NiAl in Pm-3m, slip on (110) with slip vector [001], in-plane biaxial strain of +2% (positive = tensile) by DFT (r2SCAN) -> magnitude of the slip vector 2.921 angstrom
NiSi2 in Fm-3m, slip on (001) with slip vector [100], cut at d = 1.31 Å, normal strain ε_⊥ = −3% (tension positive), with the work term of the constant normal stress included by DFT (r2SCAN) -> magnitude of the slip vector 5.386 angstrom
ZrN in Fm-3m, slip by 1/2[1-10] on the (110) plane, 2% biaxial compressive strain in the plane by DFT (r2SCAN) -> magnitude of the slip vector 3.178 angstrom
ZnS in F-43m, slip by 1/2[1-10] on the (111) plane, shuffle-type slip, both in-plane axes shortened by 2% by DFT (r2SCAN) -> magnitude of the slip vector 3.735 angstrom
CoAl in Pm-3m, slip by 1/2[1-11] on the (110) plane, 2% biaxial compressive strain in the plane by DFT (r2SCAN) -> magnitude of the slip vector 2.396 angstrom
Cu in Fm-3m, slip by 1/2[110] on the (001) plane by DFT (r2SCAN) -> magnitude of the slip vector 2.528 angstrom
Sc in P6_3/mmc, slip by 1/3[2-1-10] on the (0001) plane by DFT (r2SCAN) -> magnitude of the slip vector 3.329 angstrom
PtSi in Pnma, slip on (001) with slip vector [010], interplanar spacing at the slip plane 0.98 Å, lattice parameters b < a < c by DFT (r2SCAN) -> magnitude of the slip vector 3.610 angstrom
AlAs in F-43m, slip by 1/2[1-10] on the (111) plane, shuffle set, normal strain of −3% (negative = compressive), energies as enthalpies at that constant normal stress by DFT (r2SCAN) -> magnitude of the slip vector 4.016 angstrom
InAs in P6_3mc, slip on (10-10) with slip vector [0001], cut between adjacent atomic planes with a spacing of 2.49 Å by DFT (r2SCAN) -> magnitude of the slip vector 7.084 angstrom
Mo in Im-3m, slip by 1/2[1-11] on (110) by DFT (r2SCAN) -> magnitude of the slip vector 2.729 angstrom
Re in P6_3/mmc, slip by 1/3[1-100] on the (0001) plane, ε_zz = +3% (z ∥ plane normal), enthalpy at the corresponding fixed σ_zz by DFT (r2SCAN) -> magnitude of the slip vector 1.593 angstrom
SiC in P63mc, slip by 1/3[1-100] on (0001), in the glide set by DFT (r2SCAN) -> magnitude of the slip vector 1.776 angstrom
NiGa in Pm-3m, slip by 1/2[11-1] on the (112) plane by DFT (r2SCAN) -> magnitude of the slip vector 2.492 angstrom
TiAl3 in I4/mmm, slip by [010] on (001), between atomic planes 2.14 Å apart by DFT (r2SCAN) -> magnitude of the slip vector 3.825 angstrom
HfN in Fm-3m, slip by 1/2[1-10] on the (110) plane, in-plane biaxial strain of +2% (positive = tensile) by DFT (r2SCAN) -> magnitude of the slip vector 3.264 angstrom
V in Im-3m, slip by 1/2[11-1] on the (112) plane by DFT (r2SCAN) -> magnitude of the slip vector 2.583 angstrom
Pb in Fm-3m, slip by 1/2[1-10] on the (110) plane by DFT (r2SCAN) -> magnitude of the slip vector 3.532 angstrom
IrSi in Pnma, slip by [100] on (010), between atomic planes 1.63 Å apart, axes b < a < c by DFT (r2SCAN) -> magnitude of the slip vector 5.540 angstrom
Ru in Fm-3m, slip by 1/6[11-2] on (111), under 3% tensile strain along the plane's normal, counting the work against that constant stress by DFT (r2SCAN) -> magnitude of the slip vector 1.546 angstrom
CdTe in F-43m, slip by 1/2[1-10] on (111), in the shuffle set, with 10×10²⁰ free electrons per cm³ by DFT (r2SCAN) -> magnitude of the slip vector 4.637 angstrom
RuAl in Pm-3m, slip by [001] on (110), under 3% tensile strain along the plane's normal, counting the work against that constant stress by DFT (r2SCAN) -> magnitude of the slip vector 2.983 angstrom
TiAl in P4/mmm, slip by 1/2[1-10] on (111), under 3% compressive strain along the plane's normal, counting the work against that constant stress by DFT (r2SCAN) -> magnitude of the slip vector 2.812 angstrom
GaSb in F-43m, slip by 1/2[1-10] on the (111) plane, shuffle set, ε_xx = ε_yy = +2% with x and y in the slip plane by DFT (r2SCAN) -> magnitude of the slip vector 4.423 angstrom
MoSi2 in I4/mmm, slip by 1/2[1-11] on (110), between atomic planes 2.20 Å apart, under 3% compressive strain along the plane's normal, counting the work against that constant stress by DFT (r2SCAN) -> magnitude of the slip vector 4.518 angstrom
CoSi2 in Fm-3m, slip on (001) with slip vector [100], 1.37 Å between the planes across the cut, 3% out-of-plane tensile strain, constant-stress enthalpy including the work term of the normal load by DFT (r2SCAN) -> magnitude of the slip vector 5.316 angstrom
Ir in Fm-3m, slip by 1/2[1-10] on the (110) plane by DFT (r2SCAN) -> magnitude of the slip vector 2.719 angstrom
GaAs in F-43m, slip by 1/6[11-2] on the (111) plane, glide-set slip next to an existing ISF, twinning path by DFT (r2SCAN) -> magnitude of the slip vector 2.314 angstrom
WC in P-6m2, slip by 1/3[2-1-10] on the (01-11) plane by DFT (r2SCAN) -> magnitude of the slip vector 2.913 angstrom
AlSb in F-43m, slip by 1/2[1-10] on the (111) plane, shuffle set, free-hole concentration of 2×10²⁰ cm⁻³ by DFT (r2SCAN) -> magnitude of the slip vector 4.368 angstrom
MgO in Fm-3m, slip by 1/2[1-10] on the (111) plane by DFT (r2SCAN) -> magnitude of the slip vector 2.973 angstrom
CaF2 in Fm-3m, slip by 1/2[110] on the (001) plane, cut between adjacent atomic planes with a spacing of 1.36 Å by DFT (r2SCAN) -> magnitude of the slip vector 3.846 angstrom